DFT-PBEsol run on RhMnTe [F-43m] finished: calculated band gap = 0.00 eV